First-principles data

When an O atom (of a hydroxyl; neighbours Ga at 2.01 Å (which has 5 O), Ga at 2.11 Å (5 O), Zn at 2.19 Å (4 O); H at 0.967 Å; 0.97 Å from the defect) at interstitial H (charge -1; as a hydroxyl; nearest metals Ga at 2.5 Å, Zn at 2.6 Å, Ga at 2.7 Å, Zn at 2.8 Å and Ga at 3.0 Å) in amorphous Ga-Zn oxide (Ga:Zn = 5:1) is calculated with DFT-r2SCAN (remark: such values missed their lab check; a learned potential made the glass; metals trap two of the electrons), the NQCC C_Q for ¹⁷O is -6.37 MHz and the electric-field-gradient (EFG) asymmetry η is 0.29. When an O atom (bonded to 3 Ga at 1.90 to 1.92 Å) in non-crystalline Ga-Zn oxide of metal composition Ga:Zn = 2:1 (defect-free, quenched sample 7) is calculated with LAK on r²SCAN geometries (remark: such values missed their lab check; a learned potential made the glass), the NQCC C_Q for ¹⁷O is 5.91 MHz.